When SiGe:In (F-43m, N_In = 3.7×10²⁰ cm⁻³, 1.56% of Si sites) (long-range-ordered alloy, periodic impurities in the neutral charge state, lattice vectors from r2SCAN before doping, defect point group -43m) is calculated with r2SCAN (remark: not checked against measurements), the mean nearest-neighbor distance of In is 2.548 Å, the displacement of In from the lattice site is 0.00 Å and the mean nearest-neighbor distance of the replaced atom in the undoped host is 2.402 Å.

We ran r2SCAN on indium-doped Si3Ge (P-4m2) with [In_Ge] = 1.5×10²¹ cm⁻³ (12.5% of that sublattice) (long-range-ordered alloy, periodic impurities in the neutral charge state, lattice vectors from r2SCAN before doping, defect point group -42m) (remark: not checked against measurements) and found that its mean nearest-neighbor distance of In is 2.519 Å, its displacement of In from the lattice site is 0.00 Å and its mean nearest-neighbor distance of the replaced atom in the undoped host is 2.396 Å.

We ran r2SCAN on heavily In-doped Si3Ge (P-4m2) with 2.08% substitution on the Si sublattice (7.5×10²⁰ cm⁻³) (ordered alloy, periodic array of neutral dopants, site beside 2 Si and 2 Ge, at the undoped r2SCAN lattice, site symmetry mm2) (remark: not checked against measurements; another form is close in energy, and other methods may prefer it) and found that its mean nearest-neighbor distance of In is 2.542 Å, its shortest nearest-neighbor distance of In is 2.521 Å, its longest nearest-neighbor distance of In is 2.562 Å, its displacement of In from the lattice site is 0.03 Å, its mean nearest-neighbor distance of the replaced atom in the undoped host is 2.379 Å and its mean linear lattice strain if the cell were freed is 0.295 %.